Relaxed structures from a DFT study of these cases:
- an N vacancy with added F near the interface of Si3N4 on Si(001)
- an N vacancy near the interface of Si3N4 on Si(001)

They can include metastable forms and reference structures, such as a clean host or a free molecule. Learned potentials proposed many of the starting structures, and made any amorphous part.

A periodic cell (FH18N71Si163), relaxed in r2SCAN:
253
Lattice="11.5491 0 0 0 11.5491 0 0.5542 0.4135 28.1478" pbc="T T T"
N 6.824 3.53 0.016
N 11.355 5.049 0.072
Si 6.568 8.93 0.069
H 0.046 6.02 0.237
N 6.581 10.609 0.193
N 3.992 3.983 0.48
N 4.143 0.175 0.622
Si 9.723 0.45 0.825
Si 9.89 4.566 0.978
Si 9.719 8.451 0.968
Si 2.437 3.484 1.158
Si 5.606 3.801 1.206
Si 2.803 7.726 1.338
Si 2.525 11.51 1.273
Si 5.639 11.39 1.456
Si 5.2 7.824 1.563
Si 9.964 2.374 2.221
Si 2.099 5.671 2.357
Si 9.757 6.386 2.386
Si 5.871 5.796 2.516
Si 9.628 10.187 2.488
Si 5.976 1.918 2.572
Si 2.147 9.627 2.6
Si 2.255 1.816 2.711
Si 5.709 9.655 2.962
Si 8.024 2.162 3.717
Si 0.166 6.054 3.716
Si 0.191 2.152 3.797
Si 7.86 6.044 3.778
Si 0.086 9.871 3.783
Si 3.952 5.761 3.891
Si 7.824 9.835 3.963
Si 4.138 1.929 4.056
Si 3.827 9.722 4.238
Si 0.177 4.106 5.122
Si 7.925 4.072 5.119
Si 0.156 0.222 5.196
Si 7.885 0.268 5.217
Si 0.157 7.919 5.157
Si 4.041 3.92 5.306
Si 3.943 7.684 5.323
Si 7.849 7.876 5.252
Si 3.999 0.12 5.492
Si 9.821 4.053 6.523
Si 9.797 0.179 6.595
Si 2.061 4.023 6.568
Si 6.017 4.025 6.562
Si 2.02 7.832 6.615
Si 5.924 7.83 6.602
Si 9.802 7.85 6.565
Si 2.009 0.197 6.684
Si 6.008 0.182 6.679
Si 9.809 2.143 7.918
Si 9.811 5.94 7.945
Si 9.797 9.771 7.944
Si 2.042 2.143 7.986
Si 5.977 2.139 7.979
Si 2.058 5.921 7.962
Si 5.968 5.924 7.96
Si 2.074 9.758 7.96
Si 5.967 9.752 7.967
Si 4.012 2.144 9.296
Si 7.908 2.142 9.318
Si 11.69 2.135 9.343
Si 4.013 5.948 9.287
Si 7.884 5.942 9.316
Si 11.718 5.921 9.333
Si 7.876 9.735 9.333
Si 11.721 9.742 9.32
Si 4.019 9.773 9.301
Si 4.027 0.177 10.6
Si 7.895 0.173 10.6
Si 11.748 11.703 10.609
Si 11.728 4.045 10.73
Si 4.009 4.061 10.679
Si 7.882 4.058 10.714
Si 4.016 7.845 10.689
Si 7.865 7.818 10.736
Si 11.722 7.825 10.712
Si 5.958 0.214 11.931
Si 9.829 11.625 11.924
Si 2.121 0.21 11.972
Si 5.92 4.076 12.05
Si 2.12 4.069 12.088
Si 9.812 4.052 12.069
Si 5.912 7.829 12.101
Si 9.803 7.769 12.08
Si 2.104 7.858 12.081
Si 9.862 2.012 13.193
Si 5.909 2.118 13.327
Si 9.827 9.729 13.338
Si 2.109 9.857 13.339
Si 5.992 9.864 13.293
Si 2.189 2.11 13.379
Si 2.092 5.962 13.526
Si 5.864 5.913 13.558
Si 9.799 5.904 13.561
Si 7.933 1.942 14.445
Si 11.741 2.022 14.575
Si 4.077 10.055 14.612
Si 7.901 9.683 14.667
Si 11.737 9.767 14.705
Si 4.075 2.199 14.845
Si 7.822 5.813 14.892
Si 11.749 5.934 14.965
Si 3.933 5.997 15.026
Si 7.998 3.677 15.932
Si 7.912 11.672 15.89
Si 4.138 8.219 15.974
Si 11.686 11.723 15.993
Si 11.636 3.797 16.063
Si 7.836 7.802 16.147
Si 4.071 0.304 16.21
Si 0.34 7.977 16.249
Si 3.781 3.976 16.436
H 9.653 9.766 17.16
Si 9.744 0.65 17.269
Si 9.771 3.135 17.283
Si 9.8 8.277 17.325
Si 2.004 0.268 17.414
Si 5.96 8.39 17.448
Si 2.41 8.711 17.42
Si 6.119 11.558 17.399
Si 6.559 2.682 17.482
Si 1.665 3.353 17.682
N 6.196 9.979 18.142
N 2.134 10.279 18.281
N 1.559 1.678 18.461
Si 4.844 3.982 18.514
N 6.661 1.199 18.6
N 6.592 4.123 18.639
N 2.846 7.47 18.569
N 5.687 7.287 18.765
H 6.987 9.961 18.799
N 9.657 4.007 18.864
N 1.187 4.567 18.899
H 11.664 7.357 18.946
H 6.508 6.927 19.239
F 4.378 2.64 19.344
N 3.878 5.083 19.369
Si 4.219 6.753 19.429
Si 10.002 11.138 19.394
Si 8.029 4.128 19.618
Si 1.443 7.442 19.576
Si 9.886 8.706 19.637
N 11.219 9.87 19.552
Si 11.189 4.274 19.729
Si 1.35 10.172 19.862
Si 0.765 1.408 20.047
N 8.797 10.083 20.076
Si 2.332 4.886 20.219
N 10.673 0.849 20.279
Si 6.91 1.303 20.274
H 10.051 1.634 20.431
N 7.653 2.748 20.649
N 11.94 2.964 20.626
N 1.889 8.786 20.61
N 1.74 6.37 20.811
H 6.207 9.098 20.828
N 1.645 11.615 20.823
H 5.617 3.845 20.95
H 4.032 10.177 20.938
N 9.257 7.799 20.994
N 8.166 5.147 21.057
N 10.816 5.098 21.24
N 4.283 6.833 21.233
N 5.962 0.846 21.626
Si 2.733 7.604 21.571
Si 8.376 9.299 21.588
Si 9.462 6.178 21.658
N 6.653 9.479 21.661
N 2.823 4.309 21.759
N 5.404 3.84 21.944
N 4.053 10.475 21.911
Si 11.152 3.509 22.026
Si 8.127 3.706 22.017
Si 4.27 5.242 22.155
Si 2.733 11.562 22.226
N 3.296 1.658 22.342
N 9.648 2.858 22.345
Si 5.708 10.745 22.35
Si 5.004 2.131 22.4
H 11.624 8.797 22.478
Si 2.411 3.06 22.834
H 11.022 11.592 22.819
N 11.333 8.003 23.038
N 2.48 8.055 23.123
N 0.727 2.97 23.194
N 8.977 9.582 23.227
N 9.251 6.458 23.407
N 7.926 3.874 23.746
N 4.235 5.79 23.825
Si 9.834 8.113 23.806
N 2.133 10.883 23.796
N 10.896 11.547 23.831
N 8.202 0.977 23.909
Si 9.039 2.476 23.891
Si 1.133 7.439 23.908
N 5.442 2.023 24.048
N 1.347 5.788 24.066
H 4.505 7.984 24.138
N 6.076 10.86 24.054
Si 9.232 11.117 24.211
Si 2.7 9.266 24.294
N 3.038 3.485 24.368
H 0.577 5.295 24.512
Si 8.361 5.386 24.494
Si 6.601 0.891 24.578
Si 2.807 5.173 24.716
N 4.337 8.83 24.671
Si 11.924 2.732 24.842
Si 0.815 11.548 24.778
N 6.994 6.323 24.896
Si 5.455 5.63 25.011
N 10.216 2.553 25.058
Si 4.408 2.803 25.182
N 1.423 8.453 25.3
Si 5.567 9.779 25.309
N 10.102 8.409 25.537
N 1.258 1.501 25.56
N 5.184 4.16 25.85
N 11.914 4.093 25.883
N 8.81 10.843 25.885
N 9.096 4.948 26.018
N 11.908 10.713 26.149
Si 10.27 3.766 26.236
Si 11.676 9.036 26.246
N 6.572 0.988 26.303
N 6.976 8.852 26.293
N 3.883 1.736 26.411
Si 6.714 7.093 26.444
Si 8.822 9.219 26.357
N 2.769 5.346 26.463
N 5.125 6.561 26.541
N 4.723 10.573 26.534
Si 2.253 1.726 26.989
H 4.016 10.018 26.998
Si 5.004 0.618 27.058
Si 1.374 4.591 27.146
Si 4.388 5.114 27.085
Si 8.008 11.921 27.104
H 10.204 3.279 27.613
Si 8.541 5.097 27.687
N 7.716 6.582 27.702
Si 11.987 11.061 27.834
N 9.042 1.331 27.94
N 2.002 3.207 27.956
N 11.601 9.233 28.019
N 2.01 11.885 28.032
H 7.724 2.978 28.12
H 8.327 7.306 28.073
H 2.977 8.326 28.055
N 8.846 8.969 28.062

A periodic cell (FH18N71Si163, charge +1, net moment 1 μB), relaxed in r2SCAN:
253
Lattice="11.5491 0 0 0 11.5491 0 0.5542 0.4135 28.1478" pbc="T T T"
N 6.821 3.531 0.014
N 11.349 5.05 0.073
Si 6.566 8.932 0.077
H 0.041 6.02 0.239
N 6.575 10.612 0.192
N 3.99 3.979 0.483
N 4.14 0.175 0.623
Si 9.721 0.449 0.829
Si 9.887 4.565 0.982
Si 9.716 8.45 0.972
Si 2.435 3.483 1.162
Si 5.605 3.8 1.208
Si 2.8 7.723 1.338
Si 2.522 11.509 1.275
Si 5.635 11.391 1.459
Si 5.197 7.821 1.565
Si 9.963 2.373 2.223
Si 2.097 5.669 2.357
Si 9.754 6.385 2.388
Si 5.87 5.794 2.517
Si 9.626 10.186 2.491
Si 5.976 1.917 2.574
Si 2.146 9.624 2.6
Si 2.254 1.814 2.714
Si 5.708 9.653 2.962
Si 8.025 2.159 3.718
Si 0.165 6.051 3.716
Si 0.19 2.149 3.798
Si 7.859 6.041 3.779
Si 0.085 9.868 3.783
Si 3.95 5.758 3.89
Si 7.822 9.832 3.964
Si 4.138 1.926 4.057
Si 3.826 9.718 4.238
Si 0.178 4.103 5.121
Si 7.926 4.068 5.119
Si 0.157 0.218 5.195
Si 7.887 0.265 5.218
Si 0.157 7.915 5.156
Si 4.042 3.917 5.306
Si 3.943 7.68 5.321
Si 7.849 7.873 5.252
Si 4 0.115 5.492
Si 9.824 4.049 6.522
Si 9.8 0.173 6.595
Si 2.062 4.018 6.566
Si 6.018 4.02 6.56
Si 2.021 7.827 6.612
Si 5.924 7.825 6.6
Si 9.804 7.846 6.563
Si 2.01 0.192 6.683
Si 6.01 0.177 6.678
Si 9.813 2.138 7.916
Si 9.816 5.936 7.943
Si 9.802 9.764 7.944
Si 2.045 2.138 7.983
Si 5.979 2.135 7.976
Si 2.062 5.916 7.959
Si 5.971 5.919 7.957
Si 5.969 9.747 7.964
Si 2.076 9.752 7.957
Si 4.014 2.139 9.292
Si 7.912 2.136 9.313
Si 11.694 2.129 9.341
Si 4.016 5.943 9.283
Si 7.888 5.937 9.311
Si 11.724 5.915 9.332
Si 7.879 9.728 9.328
Si 11.727 9.731 9.32
Si 4.021 9.766 9.296
Si 4.029 0.17 10.594
Si 7.9 0.167 10.593
Si 11.754 11.694 10.604
Si 11.735 4.038 10.727
Si 4.011 4.056 10.674
Si 7.888 4.053 10.707
Si 4.02 7.838 10.685
Si 7.871 7.812 10.73
Si 11.732 7.815 10.716
Si 5.962 0.203 11.921
Si 9.834 11.614 11.916
Si 2.127 0.198 11.967
Si 5.926 4.071 12.039
Si 9.817 4.046 12.063
Si 2.127 4.064 12.086
Si 2.116 7.848 12.089
Si 5.918 7.824 12.093
Si 9.807 7.764 12.077
Si 9.875 2.003 13.18
Si 5.913 2.11 13.309
Si 9.836 9.724 13.336
Si 2.116 9.85 13.342
Si 6.001 9.856 13.287
Si 2.19 2.1 13.368
Si 2.101 5.948 13.537
Si 5.869 5.906 13.546
Si 9.811 5.898 13.554
Si 7.939 1.914 14.421
Si 11.747 2.014 14.57
Si 4.09 10.035 14.608
Si 7.908 9.67 14.661
Si 11.743 9.761 14.707
Si 4.08 2.175 14.825
Si 7.824 5.828 14.877
Si 11.753 5.937 14.968
Si 3.956 5.985 15.032
Si 8.028 3.671 15.882
Si 7.932 11.659 15.884
Si 4.142 8.209 15.986
Si 11.698 11.719 15.992
Si 11.636 3.797 16.052
Si 4.069 0.288 16.202
Si 7.842 7.801 16.155
Si 0.343 7.977 16.256
Si 3.787 3.936 16.427
H 9.654 9.768 17.156
Si 9.756 0.636 17.273
Si 9.777 3.119 17.297
Si 9.803 8.279 17.33
Si 2.007 0.266 17.423
Si 2.409 8.711 17.426
Si 6.13 11.532 17.376
Si 6.645 2.737 17.493
Si 5.965 8.384 17.456
Si 1.658 3.344 17.693
N 6.206 9.98 18.149
N 2.135 10.28 18.289
N 1.565 1.68 18.47
Si 4.855 4.014 18.522
N 6.641 1.229 18.557
N 6.614 4.148 18.62
N 2.846 7.473 18.576
N 5.692 7.296 18.783
H 7.008 9.966 18.794
N 9.663 4.021 18.859
N 1.193 4.567 18.9
H 11.662 7.356 18.948
F 4.442 2.649 19.347
H 6.508 6.981 19.297
N 3.88 5.095 19.36
Si 4.218 6.77 19.441
Si 10.012 11.139 19.402
Si 8.054 4.153 19.622
Si 1.44 7.446 19.582
Si 9.875 8.715 19.638
N 11.217 9.87 19.557
Si 11.196 4.284 19.736
Si 1.348 10.174 19.87
Si 0.764 1.412 20.058
N 8.789 10.104 20.08
Si 6.781 1.4 20.236
Si 2.333 4.89 20.224
N 10.672 0.856 20.279
H 10.048 1.636 20.454
N 7.65 2.75 20.623
N 11.936 2.971 20.629
N 1.886 8.786 20.614
N 1.739 6.37 20.812
H 6.207 9.108 20.817
N 1.641 11.617 20.828
H 4.024 10.19 20.931
H 5.587 3.861 20.95
N 9.243 7.806 20.989
N 8.162 5.151 21.057
N 10.809 5.105 21.24
N 4.279 6.834 21.239
N 5.944 0.853 21.597
Si 2.727 7.606 21.58
Si 8.373 9.307 21.596
Si 9.46 6.189 21.666
N 6.649 9.484 21.654
N 2.833 4.306 21.754
N 4.047 10.479 21.906
Si 11.14 3.512 22.029
Si 8.107 3.711 22.022
N 5.412 3.846 21.951
Si 4.268 5.25 22.173
Si 2.727 11.561 22.236
N 3.289 1.662 22.339
N 9.631 2.859 22.33
Si 4.989 2.137 22.412
Si 5.699 10.736 22.352
H 11.621 8.809 22.5
Si 2.404 3.065 22.838
H 11.021 11.587 22.821
N 11.326 8 23.037
N 2.474 8.056 23.129
N 0.719 2.976 23.193
N 8.974 9.585 23.227
N 9.243 6.463 23.407
N 7.919 3.877 23.745
N 4.23 5.797 23.834
Si 9.83 8.116 23.814
N 2.13 10.882 23.799
N 10.893 11.549 23.832
N 8.196 0.978 23.901
Si 9.032 2.477 23.887
Si 1.126 7.439 23.914
N 5.44 2.022 24.047
N 6.071 10.863 24.048
N 1.343 5.786 24.065
H 4.502 7.981 24.142
Si 9.23 11.12 24.214
Si 2.696 9.265 24.304
N 3.037 3.488 24.365
H 0.576 5.294 24.518
Si 8.355 5.391 24.5
Si 6.6 0.89 24.583
Si 2.802 5.176 24.725
N 4.335 8.833 24.667
Si 11.92 2.734 24.845
Si 0.811 11.55 24.784
N 6.989 6.327 24.896
N 10.211 2.56 25.049
Si 5.451 5.633 25.02
Si 4.405 2.803 25.186
N 1.416 8.454 25.303
Si 5.566 9.778 25.311
N 10.097 8.413 25.539
N 1.256 1.503 25.558
N 11.911 4.093 25.885
N 5.18 4.161 25.85
N 8.803 10.847 25.884
N 9.092 4.95 26.017
Si 10.265 3.769 26.235
N 11.904 10.714 26.153
N 6.569 0.991 26.303
N 6.972 8.855 26.29
Si 11.671 9.038 26.253
N 3.878 1.736 26.411
Si 6.711 7.097 26.449
Si 8.816 9.223 26.36
N 2.765 5.345 26.467
N 5.123 6.561 26.545
N 4.717 10.577 26.529
Si 2.249 1.726 26.994
H 4.018 10.018 27.001
Si 5 0.619 27.061
Si 4.385 5.113 27.092
Si 8.005 11.923 27.108
Si 1.369 4.59 27.152
H 10.194 3.273 27.608
Si 8.538 5.099 27.69
N 7.716 6.585 27.702
Si 11.984 11.062 27.839
N 9.041 1.332 27.941
N 1.998 3.206 27.958
N 11.598 9.233 28.022
N 2.007 11.884 28.033
H 7.723 2.98 28.119
H 8.326 7.308 28.076
H 2.976 8.324 28.055
N 8.843 8.973 28.064

A periodic cell (FH18N71Si163, charge +1, net moment 1 μB), relaxed in r2SCAN:
253
Lattice="11.5491 0 0 0 11.5491 0 0.5542 0.4135 28.1478" pbc="T T T"
N 6.866 3.513 0.025
N 11.41 5.028 0.053
Si 6.578 8.929 0.081
N 6.574 10.616 0.15
H 0.123 5.986 0.252
N 4.042 3.935 0.448
N 4.164 0.203 0.584
Si 9.731 0.444 0.82
Si 9.944 4.545 0.967
Si 9.729 8.448 0.991
Si 2.482 3.467 1.138
Si 5.643 3.791 1.21
Si 2.813 7.726 1.331
Si 2.552 11.516 1.253
Si 5.652 11.403 1.433
Si 5.208 7.82 1.562
Si 9.98 2.365 2.223
Si 2.125 5.664 2.343
Si 9.776 6.371 2.374
Si 5.886 5.794 2.514
Si 9.632 10.194 2.494
Si 5.993 1.915 2.582
Si 2.161 9.635 2.585
Si 2.271 1.813 2.703
Si 5.715 9.667 2.946
Si 8.038 2.164 3.725
Si 0.186 6.051 3.705
Si 0.207 2.15 3.795
Si 7.875 6.043 3.772
Si 0.098 9.882 3.777
Si 3.963 5.767 3.89
Si 7.824 9.847 3.963
Si 4.145 1.932 4.059
Si 3.834 9.732 4.23
Si 0.181 4.109 5.117
Si 7.927 4.078 5.121
Si 0.162 7.923 5.146
Si 0.162 0.225 5.2
Si 7.889 0.273 5.229
Si 7.851 7.881 5.243
Si 4.04 3.928 5.307
Si 3.943 7.695 5.322
Si 3.998 0.124 5.497
Si 9.823 4.063 6.521
Si 9.804 0.184 6.603
Si 2.057 4.035 6.571
Si 6.014 4.036 6.563
Si 2.015 7.847 6.616
Si 5.925 7.838 6.599
Si 9.804 7.86 6.556
Si 2.007 0.205 6.694
Si 6.006 0.191 6.686
Si 9.803 2.156 7.919
Si 9.804 5.954 7.941
Si 2.029 2.157 7.99
Si 5.966 2.152 7.981
Si 2.044 5.938 7.966
Si 5.959 5.936 7.962
Si 2.058 9.768 7.976
Si 5.963 9.758 7.972
Si 9.797 9.773 7.951
Si 3.998 2.162 9.296
Si 7.898 2.159 9.316
Si 11.7 5.943 9.343
Si 3.999 5.965 9.289
Si 7.876 5.957 9.314
Si 7.873 9.745 9.338
Si 4.01 9.78 9.305
Si 11.675 2.159 9.352
Si 11.706 9.75 9.351
Si 4.004 0.191 10.592
Si 7.876 0.191 10.597
Si 11.705 0.181 10.622
Si 3.985 4.079 10.681
Si 7.866 4.076 10.714
Si 11.701 4.071 10.743
Si 7.858 7.828 10.74
Si 4.003 7.855 10.701
Si 11.707 7.829 10.754
Si 5.936 0.233 11.918
Si 2.091 0.215 11.954
Si 5.9 4.098 12.042
Si 9.784 11.679 11.955
Si 2.096 4.092 12.095
Si 9.782 4.086 12.089
Si 2.104 7.847 12.121
Si 5.905 7.841 12.103
Si 9.774 7.797 12.117
Si 9.799 2.067 13.247
Si 2.133 2.115 13.349
Si 5.873 2.138 13.306
Si 2.059 9.871 13.332
Si 5.964 9.885 13.278
Si 9.767 9.779 13.357
Si 2.117 5.946 13.596
Si 5.867 5.925 13.561
Si 9.773 5.926 13.599
Si 7.853 2.033 14.506
Si 11.711 2.034 14.582
Si 4.035 10.043 14.573
Si 7.837 9.761 14.694
Si 11.683 9.796 14.705
Si 4.017 2.216 14.782
Si 7.784 5.841 14.937
Si 11.739 5.938 14.982
Si 4.002 5.951 15.104
Si 7.831 11.761 15.93
Si 4.08 8.242 15.977
Si 11.626 11.74 16.014
Si 3.993 0.311 16.124
Si 7.839 3.718 16.08
Si 11.696 3.801 16.084
Si 7.736 7.874 16.15
Si 11.799 7.996 16.234
Si 3.971 3.839 16.555
H 9.578 9.804 17.155
Si 9.672 0.688 17.287
Si 9.786 3.155 17.28
Si 9.706 8.312 17.305
Si 1.974 0.262 17.392
Si 5.88 8.583 17.446
Si 2.297 8.729 17.373
Si 6.003 11.742 17.39
Si 1.793 3.324 17.707
Si 6.134 3.256 17.687
N 6.078 10.181 18.163
N 2.087 10.281 18.264
N 1.631 1.658 18.481
N 6.224 1.551 18.558
N 2.705 7.524 18.554
N 6.845 4.568 18.749
N 5.604 7.527 18.791
N 9.829 3.986 18.89
N 1.321 4.541 18.919
H 6.839 10.131 18.852
H 11.539 7.224 18.952
H 6.432 7.113 19.203
N 3.948 5.253 19.29
Si 4.122 6.969 19.396
N 11.131 9.886 19.447
Si 9.929 11.15 19.396
Si 8.265 4.174 19.639
Si 1.319 7.386 19.573
Si 9.827 8.71 19.609
Si 11.348 4.246 19.757
Si 5.419 4.525 19.755
Si 1.242 10.158 19.8
Si 0.789 1.368 20.038
N 8.748 10.079 20.139
N 10.679 0.859 20.226
Si 6.518 1.583 20.244
Si 2.466 4.934 20.199
H 10.077 1.658 20.387
N 7.682 2.741 20.616
N 0.51 2.919 20.645
N 1.627 8.762 20.608
N 1.742 6.349 20.815
N 1.599 11.54 20.816
H 4.061 10.29 20.873
F 5.051 2.536 20.966
N 9.331 7.762 20.996
H 6.165 8.636 21.038
N 8.409 5.09 21.103
N 4.157 7.172 21.184
N 10.968 5.057 21.277
N 5.735 5.003 21.393
N 6.042 0.516 21.54
H 6.618 5.497 21.505
Si 2.582 7.718 21.556
Si 8.393 9.202 21.617
N 3.108 4.318 21.701
Si 9.644 6.165 21.704
N 6.66 9.162 21.758
N 4.027 10.391 21.892
Si 11.251 3.466 22.03
Si 8.3 3.625 21.994
Si 4.324 5.638 22.107
Si 2.637 11.415 22.239
N 9.762 2.756 22.329
Si 5.74 10.482 22.337
N 3.192 1.515 22.378
Si 4.889 1.557 22.356
H 11.627 8.752 22.515
Si 2.52 3.09 22.781
H 11.05 11.535 22.811
N 11.333 7.952 23.065
N 2.439 8.054 23.145
N 0.839 3.005 23.188
N 8.994 9.524 23.249
N 9.327 6.405 23.434
N 7.994 3.807 23.696
N 4.292 5.87 23.824
N 2.113 10.798 23.819
N 10.919 11.504 23.821
N 8.246 0.918 23.865
N 5.482 1.968 23.881
Si 9.111 2.399 23.877
Si 1.128 7.397 23.95
Si 9.848 8.071 23.856
N 1.401 5.751 24.044
N 6.09 10.778 24.028
H 4.479 7.915 24.202
Si 9.263 11.058 24.201
N 3.126 3.494 24.313
Si 2.688 9.209 24.355
Si 6.647 0.821 24.508
H 0.655 5.226 24.497
Si 8.418 5.319 24.488
Si 2.875 5.171 24.69
N 4.334 8.792 24.693
Si 12.004 2.722 24.819
Si 0.821 11.517 24.79
N 7.068 6.29 24.877
N 10.293 2.512 25.029
Si 5.525 5.618 24.99
Si 4.473 2.776 25.094
Si 5.584 9.726 25.324
N 1.423 8.392 25.354
N 1.312 1.471 25.528
N 10.117 8.381 25.574
N 5.261 4.12 25.774
N 11.966 4.073 25.867
N 8.827 10.818 25.872
N 9.129 4.862 26.009
N 6.598 0.976 26.226
Si 10.328 3.706 26.232
N 11.918 10.689 26.161
N 3.934 1.712 26.324
N 6.995 8.82 26.29
Si 11.684 9.012 26.289
N 2.839 5.307 26.431
Si 6.781 7.057 26.44
Si 8.833 9.204 26.375
N 5.2 6.505 26.53
N 4.747 10.559 26.523
Si 5.042 0.609 27.021
Si 2.31 1.706 26.952
H 4.057 10.012 27.024
Si 1.433 4.571 27.127
Si 4.456 5.051 27.051
Si 8.028 11.912 27.071
H 10.298 3.221 27.608
Si 8.597 5.06 27.683
N 7.799 6.558 27.682
Si 12.011 11.061 27.844
N 9.06 1.318 27.911
N 2.064 3.183 27.922
H 2.997 8.326 28.044
N 11.616 9.232 28.048
N 2.047 11.877 28.002
H 7.764 2.959 28.134
H 8.379 7.287 28.087
N 8.854 8.976 28.079
